DFT results

When Hf3MoN2 in Amm2 is calculated with WC, the density of states within about 0.4 eV of the Fermi energy is 0.489 states/eV per atom.